DFT results

Crystal  Symmetry  Theory  Remark  Magnetic moment per atom [μ_B/atom]
LiBe4H5(BH4)4  I-4, tetragonal  r2SCAN  -  0.00
Cs4ScMg3Mn4Bi8  P42/mmc, tetragonal  r2SCAN  -  0.85
SnNb2O7  Cm  r2SCAN+rVV10  -  0.00
YInMo3O8  R-3m, rhombohedral  r2SCAN+rVV10  -  0.00
In2MoO5  C2/c, monoclinic  HSE06  -  0.00
Sr2Y2CP2  P4/nmm  r2SCAN  the magnetic order is undecided  0.04
PbTa2S7  C2/m, monoclinic  r2SCAN+rVV10  -  0.00
PdCu2Sb2  P-3m1, trigonal  r2SCAN+rVV10  -  0.00
Ti2NiGe2  C2/m, monoclinic  r2SCAN  the magnetic order is undecided  0.03
MgTi3Mn2Pd2  P4/mmm, tetragonal  r2SCAN+rVV10  -  0.00
La2FeRhTe6  P-1, triclinic  r2SCAN+rVV10  -  0.00
Ta24Os5Au3  Im-3, cubic  r2SCAN  -  0.00
Pd2S  Imma, orthorhombic  r2SCAN+rVV10  -  0.00
CoIr  R-3m, rhombohedral  r2SCAN  -  0.00
YNiPt  P63/mmc, hexagonal  r2SCAN  the magnetic order is undecided  0.00
Cu2ZnSnO4  P2/c, monoclinic  r2SCAN+rVV10  -  0.00